G-phase Ti6Co16Si7; PBE; maximum local spin moment 0.000 μ_B
LaYV2O6 [No. 31], +4.5% shear strain between [001] and [100]; PBE+U; maximum local spin moment 1.804 μ_B